First-principles data

orthorhombic LuAP, (112)-oriented surface by r²SCAN → ionization potential 6.62 eV
monoclinic rhodium tin bromide (RhSnBr$_5$) [P2$_1$], (10$\bar{1}$)-oriented surface by r²SCAN → ionization potential 6.72 eV
BaBeO2 [I-42d], (110) surface by r²SCAN → ionization potential 3.60 eV
TmNb3MoS8 [Cmcm], (001) surface by r²SCAN (remark: 4f levels left out) → ionization potential 2.84 eV
tetragonal lead cadmium telluride (PbCd$_2$Te$_4$) [I$\bar{4}$2m], (103)-oriented surface by r²SCAN+rVV10 → ionization potential 5.08 eV
monoclinic silver zirconium oxide (Ag$_2$ZrO$_3$) [C2/m], (100)-oriented surface by r²SCAN → ionization potential 5.63 eV
rhombohedral calcium lanthanum antimonide (Ca$_3$LaSb$_3$) [R$\bar{3}$], (0001)-oriented surface by r²SCAN+rVV10 → ionization potential 4.15 eV
rhombohedral Ca$_3$Cd$_2$As$_2$Se$_2$ [R$\bar{3}$m], (10$\bar{1}$7)-oriented surface by r²SCAN+rVV10 → ionization potential 4.19 eV